Formula	Space group	Case	Method	Remark	Formation energy per atom [eV per atom]
Pd6NiAl2	Fmmm, No. 69	-	DFT-r2SCAN	-	-0.57
LaLu3Al4O12	Im-3m	-	DFT-HSE06	-	-3.28
SrRuPb2O6	P21/c, No. 14	-	AM05	doubtful: it includes the strain energy of another functional's geometry	-1.43
CaAg2SiSe4	I222, No. 23	-	WC	doubtful: it includes the strain energy of another functional's geometry	-0.66
Au2Cu2AlIn3Te8	C2	-	PET-OMat-S (machine-learned potential)	-	-0.27
AgInTeSe	P21, No. 4	-	r2SCAN+rVV10	doubtful: it includes the strain energy of another functional's geometry	-0.36
YGa3Al2	P-3m1, No. 164	-	DFT (LDA)	doubtful: it includes the strain energy of another functional's geometry	-0.36
HfPt2S6	R-3, No. 148	2D form, 1 layer	rVV10	-	-0.72